Calculated properties

formula & symmetry & theory & volume [Å³/atom] \\
\hline
Ge2TeSe & Pmc21 & r²SCAN+rVV10 & 25 \\